Compound & Case & Theory & Remark & Result \\
\hline
amorphous phase of In-Ga-Zn-O with 1:2:1 cation stoichiometry & O atom (bonded to 3 In and 1 Ga; 3.90 Å from the defect) at interstitial H (charge -1; as a hydroxyl; nearest metals In at 2.5 Å, In at 2.6 Å, In at 2.6 Å, Ga at 2.9 Å and In at 3.0 Å) & DFT (r2SCAN) & such values missed their lab check; a learned potential made the glass; it may ionize in a larger cell; metals trap two of the electrons, and in HSE06 such forms are almost never as stable as charge +1; includes a lasting rearrangement of the glass & quadrupole coupling C_Q of ¹⁷O -1.24 MHz; field-gradient asymmetry η 0.86 \\
a-InGaZnO$_4$ obtained at a quenching rate of 3 K ps⁻¹ & O atom (bonded to 2 In, 1 Ga and 1 Zn; 2.90 Å from the defect) at interstitial H (charge -1; as a hydroxyl; nearest metals Ga at 2.2 Å, In at 2.5 Å, Zn at 2.6 Å, Ga at 2.7 Å and Ga at 2.8 Å) & HSE06 on r2SCAN geometries & such values missed their lab check; a learned potential made the glass; it may ionize in a larger cell; metals trap two of the electrons, and in HSE06 such forms are almost never as stable as charge +1; includes a lasting rearrangement of the glass & quadrupole coupling C_Q of ¹⁷O 2.63 MHz \\
amorphous ternary oxide containing indium and zinc in a mole ratio of 1 to 1 & O atom (bonded to 3 In; to 4 In without the defect; 1.36 Å from the defect) at interstitial H (charge +1; as a hydroxyl; nearest metals In at 2.6 Å, In at 2.6 Å, In at 2.7 Å, In at 2.8 Å and In at 2.8 Å) & HSE06 on r2SCAN geometries & such values missed their lab check; a learned potential made the glass; includes a lasting rearrangement of the glass & quadrupole coupling C_Q of ¹⁷O -3.75 MHz \\
amorphous phase of In-Ga-Zn-O with 4:1:1 cation stoichiometry & O atom (bonded to 3 In and 1 Zn; 2.92 Å from the defect) at interstitial H (charge -1; as a hydroxyl; nearest metals Zn at 2.3 Å, In at 2.5 Å, In at 2.6 Å, In at 2.6 Å and In at 2.8 Å) & HSE06 on r2SCAN geometries & such values missed their lab check; a learned potential made the glass; it may ionize in a larger cell; metals trap two of the electrons, and in HSE06 such forms are almost never as stable as charge +1 & quadrupole coupling C_Q of ¹⁷O 1.76 MHz \\
amorphous ternary oxide containing indium and gallium in a mole ratio of 3 to 1 & O atom (bonded to 2 In and 1 Ga; 3.50 Å from the defect) at an O vacancy holding one H (charge -1; as H on metal; the missing O was bonded to 3 In and 1 Ga; nearest metals Ga at 1.3 Å, In at 1.7 Å, In at 2.6 Å, In at 2.6 Å and In at 3.7 Å) & DFT (r2SCAN) & such values missed their lab check; a learned potential made the glass; metals trap two of the electrons, and in HSE06 such forms are almost never as stable as charge +1 & quadrupole coupling C_Q of ¹⁷O 5.59 MHz; field-gradient asymmetry η 0.37 \\
amorphous In-Ga oxide (In:Ga = 1:5) & O atom (bonded to 1 In and 2 Ga; 3.50 Å from the defect) at interstitial H (charge -1; as H on metal; nearest metals Ga at 1.6 Å, Ga at 2.0 Å, Ga at 2.4 Å, In at 3.1 Å and Ga at 3.2 Å) & HSE06 on r2SCAN geometries & such values missed their lab check; a learned potential made the glass; usually not the lowest form at this charge & quadrupole coupling C_Q of ¹⁷O 6.20 MHz \\
amorphous phase of In-Ga-Zn-O with 4:2:3 cation stoichiometry & O atom (bonded to 2 In and 2 Ga; 2.94 Å from the defect) at an O vacancy holding two H (charge 0; as two H on metals; the missing O was bonded to 3 In and 1 Zn; nearest metals Zn at 2.1 Å, In at 2.2 Å, In at 2.3 Å, In at 2.5 Å and Zn at 3.1 Å) & HSE06 on r2SCAN geometries & such values missed their lab check; a learned potential made the glass & quadrupole coupling C_Q of ¹⁷O 3.85 MHz \\
amorphous phase of In-Ga-Zn-O with 1:3:2 cation stoichiometry & O atom (bonded to 2 Ga and 2 Zn; 3.96 Å from the defect) at an O vacancy (charge 0; the missing O was bonded to 1 In, 1 Ga and 2 Zn; nearest metals Ga at 1.5 Å, Zn at 1.5 Å, Zn at 2.3 Å, In at 2.7 Å and Ga at 3.4 Å) & HSE06 on r2SCAN geometries & such values missed their lab check; a learned potential made the glass & quadrupole coupling C_Q of ¹⁷O 1.36 MHz \\
amorphous In-Zn oxide (In:Zn = 1:5) & O atom (bonded to 4 Zn; 3.42 Å from the defect) at an O vacancy (charge 0; the missing O was bonded to 1 In and 3 Zn; nearest metals Zn at 1.7 Å, Zn at 1.8 Å, Zn at 2.1 Å, In at 2.2 Å and Zn at 2.9 Å) & HSE06 on r2SCAN geometries & such values missed their lab check; a learned potential made the glass; it may ionize in a larger cell; the sign means little, as η is near 1 & quadrupole coupling C_Q of ¹⁷O 2.89 MHz \\
amorphous phase of In-Ga-Zn-O with 1:1:2 cation stoichiometry & O atom (bonded to 1 In and 3 Zn at 1.92 to 2.31 Å), pristine structure from quench run 3 & HSE06 on r2SCAN geometries & such values missed their lab check; a learned potential made the glass & quadrupole coupling C_Q of ¹⁷O -1.17 MHz \\
amorphous phase of In-Ga-Zn-O with 3:1:1 cation stoichiometry & O atom (bonded to 3 In and 1 Zn; 3.36 Å from the defect) at interstitial H (charge -1; as H on metal; nearest metals In at 1.9 Å, In at 2.1 Å, In at 2.9 Å, In at 3.2 Å and In at 3.7 Å) & DFT (r2SCAN) & such values missed their lab check; a learned potential made the glass; usually not the lowest form at this charge; includes a lasting rearrangement of the glass & quadrupole coupling C_Q of ¹⁷O -2.50 MHz; field-gradient asymmetry η 0.49 \\
amorphous Ga2O3 & O atom (bonded to 3 Ga; 3.16 Å from the defect) at an O vacancy holding one H (charge +1; as H on metal; the missing O was bonded to 3 Ga; nearest metals Ga at 1.7 Å, Ga at 1.9 Å, Ga at 2.5 Å, Ga at 3.1 Å and Ga at 3.5 Å) & DFT (r2SCAN) & such values missed their lab check; a learned potential made the glass & quadrupole coupling C_Q of ¹⁷O 6.01 MHz; field-gradient asymmetry η 0.21 \\
amorphous ternary oxide containing gallium and zinc in a mole ratio of 1 to 1 & O atom (bonded to 2 Ga and 1 Zn; 1.91 Å from the defect) at interstitial H (charge -1; as a hydroxyl; nearest metals Ga at 2.4 Å, Zn at 2.4 Å, Ga at 2.7 Å, Ga at 2.8 Å and Ga at 2.8 Å) & HSE06 on r2SCAN geometries & such values missed their lab check; a learned potential made the glass; metals trap two of the electrons, and in HSE06 such forms are almost never as stable as charge +1; includes a lasting rearrangement of the glass & quadrupole coupling C_Q of ¹⁷O 4.03 MHz \\
amorphous phase of In-Ga-Zn-O with 2:2:1 cation stoichiometry & O atom (bonded to 1 In and 2 Ga; 2.88 Å from the defect) at interstitial H (charge +1; as a hydroxyl; nearest metals Ga at 2.4 Å, Ga at 2.4 Å, In at 2.9 Å, In at 3.1 Å and Ga at 3.1 Å) & DFT (r2SCAN) & such values missed their lab check; a learned potential made the glass & quadrupole coupling C_Q of ¹⁷O 6.26 MHz; field-gradient asymmetry η 0.21 \\
amorphous In-Ga oxide (In:Ga = 1:2) & O atom (bonded to 1 In and 2 Ga at 1.90 to 2.15 Å), defect-free, quenched sample 2 & LAK on r2SCAN geometries & such values missed their lab check; a learned potential made the glass & quadrupole coupling C_Q of ¹⁷O 3.05 MHz \\
amorphous Ga-Zn oxide (Ga:Zn = 2:1) & O atom (bonded to 2 Ga and 1 Zn at 1.87 to 1.91 Å), defect-free, quenched sample 2 & HSE06 on r2SCAN geometries & such values missed their lab check; a learned potential made the glass & quadrupole coupling C_Q of ¹⁷O 5.38 MHz \\
amorphous ternary oxide containing indium and gallium in a mole ratio of 1 to 1 & O atom (bonded to 2 In and 2 Ga; 2.73 Å from the defect) at an O vacancy holding one H (charge +1; as H on metal; the missing O was bonded to 1 In and 2 Ga; nearest metals Ga at 1.8 Å, Ga at 2.2 Å, In at 2.5 Å, Ga at 2.8 Å and In at 3.6 Å) & HSE06 on r2SCAN geometries & such values missed their lab check; a learned potential made the glass & quadrupole coupling C_Q of ¹⁷O -3.06 MHz \\
amorphous In-Ga-Zn oxide (In:Ga:Zn = 3:1:2) & O atom (bonded to 3 In and 1 Zn; 3.38 Å from the defect) at an O vacancy (charge +2; the missing O was bonded to 1 In, 1 Ga and 2 Zn; nearest metals Zn at 2.3 Å, In at 2.7 Å, Zn at 2.7 Å, Ga at 2.9 Å and Ga at 3.3 Å) & LAK on r2SCAN geometries & such values missed their lab check; a learned potential made the glass & quadrupole coupling C_Q of ¹⁷O 2.77 MHz \\
amorphous In-Ga-Zn oxide (In:Ga:Zn = 5:1:3) & O atom (bonded to 1 In, 1 Ga and 2 Zn at 1.99 to 2.10 Å), defect-free, quenched sample 3 & DFT (r2SCAN) & such values missed their lab check; a learned potential made the glass; the sign means little, as η is near 1 & quadrupole coupling C_Q of ¹⁷O 2.19 MHz; field-gradient asymmetry η 0.95 \\
amorphous In-Ga-Zn oxide (In:Ga:Zn = 2:1:1) & O atom (bonded to 3 In and 1 Ga; 2.62 Å from the defect) at an O vacancy (charge +2; the missing O was bonded to 4 In; nearest metals In at 2.1 Å, In at 2.2 Å, In at 2.6 Å, In at 2.9 Å and In at 3.5 Å) & HSE06 on r2SCAN geometries & such values missed their lab check; a learned potential made the glass & quadrupole coupling C_Q of ¹⁷O -2.23 MHz \\
amorphous phase of In-Ga-Zn-O with 1:1:4 cation stoichiometry & O atom (bonded to 1 In and 3 Zn; 3.35 Å from the defect) at an O vacancy (charge +2; the missing O was bonded to 1 In, 1 Ga and 2 Zn; nearest metals Zn at 1.7 Å, Zn at 2.1 Å, Ga at 2.3 Å, In at 2.7 Å and Zn at 3.1 Å) & LAK on r2SCAN geometries & such values missed their lab check; a learned potential made the glass & quadrupole coupling C_Q of ¹⁷O -2.22 MHz \\
amorphous phase of In-Ga-Zn-O with 10:1:1 cation stoichiometry & O atom (bonded to 2 In and 1 Ga; 3.00 Å from the defect) at interstitial H (charge -1; as a hydroxyl; nearest metals Ga at 2.4 Å, In at 2.8 Å, In at 3.0 Å, In at 3.1 Å and In at 3.1 Å) & DFT (r2SCAN) & such values missed their lab check; a learned potential made the glass; metals trap two of the electrons, and in HSE06 such forms are almost never as stable as charge +1; includes a lasting rearrangement of the glass & quadrupole coupling C_Q of ¹⁷O 3.65 MHz; field-gradient asymmetry η 0.64 \\
amorphous phase of In-Ga-Zn-O with 5:1:6 cation stoichiometry & O atom (neighbours Zn at 1.93 Å (which has 4 O), Zn at 2.10 Å (4 O), In at 2.13 Å (5 O), In at 2.42 Å (4 O); 3.05 Å from the defect) at an O vacancy holding one H (charge -1; as H on metal; the missing O was bonded to 2 In and 2 Zn; nearest metals In at 1.6 Å, In at 1.9 Å, In at 2.5 Å, Zn at 2.5 Å and Zn at 2.8 Å) & DFT (r2SCAN) & such values missed their lab check; a learned potential made the glass; it may ionize in a larger cell; metals trap two of the electrons, and in HSE06 such forms are almost never as stable as charge +1; includes a lasting rearrangement of the glass & quadrupole coupling C_Q of ¹⁷O -2.51 MHz; field-gradient asymmetry η 0.65 \\
amorphous ternary oxide containing indium and zinc in a mole ratio of 1 to 2 & O atom (bonded to 2 In and 2 Zn; 3.30 Å from the defect) at interstitial H (charge -1; as a hydroxyl; nearest metals In at 2.6 Å, Zn at 2.7 Å, In at 2.8 Å, Zn at 2.8 Å and Zn at 2.9 Å) & LAK on r2SCAN geometries & such values missed their lab check; a learned potential made the glass; metals trap two of the electrons, and in HSE06 such forms are almost never as stable as charge +1; includes a lasting rearrangement of the glass & quadrupole coupling C_Q of ¹⁷O 1.48 MHz \\